Simulation summary

## Mn substituting for Sc at the Σ11 (113)[1-10] symmetric tilt grain boundary in L12 Al3Sc, 1.81 solute atoms per nm²
PBEsol + Landauer transport results
remark: the same calculation in r2SCAN missed its lab check on pure metals' clean boundaries; what a magnetic solute adds depends strongly on the functional; may not be converged
solute contribution to the specific grain boundary resistance: -0.030 fΩ m²
specific resistance: 1.69 fΩ m²
average reflection probability R: 49.3 %
Landauer–Büttiker conductance per unit area: 0.2919 ×10¹⁵ S/m²

## Cu_Si at the Σ9 (221)[11̄0] STGB in fluorite-type CoSi₂, 2.36 solutes per nm² of boundary
r2SCAN + Landauer transport results
remark: this method missed its lab check on pure metals' clean boundaries; may not be converged
solute contribution to the specific grain boundary resistance: -0.24 fΩ m²
specific resistance: 1.74 fΩ m²
average reflection probability R: 58.6 %
Landauer–Büttiker conductance per unit area: 0.3365 ×10¹⁵ S/m²

## Mo occupying Ti sites at the (113) twin plane in C54 TiSi₂, solute loading 1.4 atoms nm⁻², a the shortest axis, c the longest
PBEsol + Landauer transport results
remark: the same calculation in r2SCAN missed its lab check on pure metals' clean boundaries; the solute hardly binds there; the solute's site lies off the boundary plane; may not be converged
solute contribution to the specific grain boundary resistance: 0.26 fΩ m²
specific resistance: 1.92 fΩ m²
average reflection probability R: 53.5 %
Landauer–Büttiker conductance per unit area: 0.2790 ×10¹⁵ S/m²

## F at the Σ11 (332)[11̄0] symmetric tilt grain boundary in fcc Cu, solute in place of Cu, solute density per area 0.83 nm⁻²
PBEsol + Landauer transport results
remark: the same calculation in r2SCAN missed its lab check on pure metals' clean boundaries; may not be converged
solute contribution to the specific grain boundary resistance: 0.088 fΩ m²
specific resistance: 0.270 fΩ m²
average reflection probability R: 23.3 %
Landauer–Büttiker conductance per unit area: 0.8610 ×10¹⁵ S/m²

## W substituting for Ni at the Σ9 (221)[1-10] symmetric tilt grain boundary in CsCl-type NiAl, 1.35 solute atoms per nm²
r2SCAN + Landauer transport results
remark: this method missed its lab check on pure metals' clean boundaries; a lower structure may exist; may not be converged
solute contribution to the specific grain boundary resistance: 0.12 fΩ m²
specific resistance: 1.23 fΩ m²
average reflection probability R: 56.7 %
Landauer–Büttiker conductance per unit area: 0.4593 ×10¹⁵ S/m²

## Ni substituting for Ru at the Σ7 (321)[-111] symmetric tilt grain boundary in CsCl-type RuAl, 3.0 solute atoms per nm²
LAK + Landauer transport results
remark: the same calculation in r2SCAN missed its lab check on pure metals' clean boundaries; may not be converged
solute contribution to the specific grain boundary resistance: -0.24 fΩ m²
specific resistance: 0.936 fΩ m²
average reflection probability R: 56.1 %
Landauer–Büttiker conductance per unit area: 0.5988 ×10¹⁵ S/m²

## Ta at the Σ9 symmetric tilt GB in fcc Rh with boundary plane (114) and tilt axis [11̄0], solute in place of Rh, solute density per area 3.26 nm⁻²
r2SCAN + Landauer transport results
remark: this method missed its lab check on pure metals' clean boundaries; may not be converged
solute contribution to the specific grain boundary resistance: 0.139 fΩ m²
specific resistance: 0.549 fΩ m²
average reflection probability R: 56.5 %
Landauer–Büttiker conductance per unit area: 1.030 ×10¹⁵ S/m²

## Si at the Σ3 (112) coherent twin (symmetric tilt about [11̄0]) in bcc W, solute in place of W, solute density per area 2.71 nm⁻²
PBEsol + Landauer transport results
remark: the same calculation in r2SCAN missed its lab check on pure metals' clean boundaries; may not be converged
solute contribution to the specific grain boundary resistance: 0.409 fΩ m²
specific resistance: 1.37 fΩ m²
average reflection probability R: 55.9 %
Landauer–Büttiker conductance per unit area: 0.4069 ×10¹⁵ S/m²

## Mn at the Σ7 (321)[-111] symmetric tilt grain boundary in bcc Mo, substituting for Mo, 2.69 solute atoms per nm²
PBEsol + Landauer transport results
remark: the same calculation in r2SCAN missed its lab check on pure metals' clean boundaries; the solute changed the boundary's structure; the functionals differ widely on the added resistance; what a magnetic solute adds depends strongly on the functional; the functionals differ on the solute's moment; may not be converged
solute contribution to the specific grain boundary resistance: 0.034 fΩ m²
specific resistance: 0.773 fΩ m²
average reflection probability R: 48.8 %
Landauer–Büttiker conductance per unit area: 0.6314 ×10¹⁵ S/m²

## interstitial H at the Σ5 (310)[001] symmetric tilt grain boundary in θ-CuAl2, 2.2 solutes per nm² of boundary
r2SCAN + Landauer transport results
remark: this method missed its lab check on pure metals' clean boundaries; may include another fault beside the boundary; the solute hardly binds there; the solute's site lies off the boundary plane; may not be converged
solute contribution to the specific grain boundary resistance: 0.069 fΩ m²
specific resistance: 0.571 fΩ m²
average reflection probability R: 34.5 %
Landauer–Büttiker conductance per unit area: 0.6051 ×10¹⁵ S/m²

## Ti at the Σ9 symmetric tilt GB in fcc Ir with boundary plane (221) and tilt axis [11̄0], solute in place of Ir, solute density per area 2.25 nm⁻²
r2SCAN + Landauer transport results
remark: this method missed its lab check on pure metals' clean boundaries; may not be converged
solute contribution to the specific grain boundary resistance: 0.161 fΩ m²
specific resistance: 0.795 fΩ m²
average reflection probability R: 60.9 %
Landauer–Büttiker conductance per unit area: 0.7658 ×10¹⁵ S/m²

## tin at a Σ7 (0001) twist boundary in hexagonal close-packed ruthenium, solute in place of Ru, solute density per area 2.26 nm⁻²
r2SCAN + Landauer transport results
remark: this method missed its lab check on pure metals' clean boundaries; the solute changed the boundary's structure; may not be converged
solute contribution to the specific grain boundary resistance: 0.312 fΩ m²
specific resistance: 0.939 fΩ m²
average reflection probability R: 61.3 %
Landauer–Büttiker conductance per unit area: 0.6527 ×10¹⁵ S/m²